{"compound": "clean (001) face of TiSi2 in the C54 structure", "system": "surface Ti atom (bonded to 8 Si, and to S of the adsorbate; 0.1 Å below the adsorbate-free surface's top heavy atom) beside adsorbed atomic S, coverage 0.64 per nm²", "method": "PBEsol ΔSCF on r2SCAN+rVV10 geometries", "remark": "its lab check passed, but had no case like this; the thin slab distorts; the surface is metastable, as it has a lower form; its calibration, in a metal, may not carry over", "BE(Ti 2p3/2) relative to the Fermi edge with single-line experimental calibration [eV]": 453.76}
{"compound": "fluorinated anatase TiO2(101), with 5.2 terminal F and 5.2 bridging F per nm²", "system": "surface Ti atom (bonded to 2 F and 4 O, and to O of the adsorbate; 1.5 Å below the adsorbate-free surface's top heavy atom) beside intact adsorbed acetic acid, coverage 0.86 per nm²", "method": "r2SCAN ΔSCF on r2SCAN+rVV10 geometries", "remark": "its lab check passed, but had no case like this; its calibration, in a metal, may not carry over; functionals disagree widely; less sure for a transition metal in a compound", "Ti 2p3/2 binding energy (referenced to the vacuum level of the adsorbate-free surface, calibrated to one measured line) [eV]": 465.93}
{"compound": "bare TiN(100)", "system": "surface Ti atom (bonded to 5 N, and to C of the adsorbate; 0.1 Å above the adsorbate-free surface's top heavy atom) beside the adsorbed product of the step GaEt3 → GaEt2* + Et*, coverage 0.86 per nm²", "method": "PBEsol ΔSCF on r2SCAN+rVV10 geometries", "remark": "its lab check passed, but had no case like this; its calibration, in a metal, may not carry over; the product may have lower forms", "BE(Ti 2p3/2) relative to the Fermi edge with single-line experimental calibration [eV]": 454.98}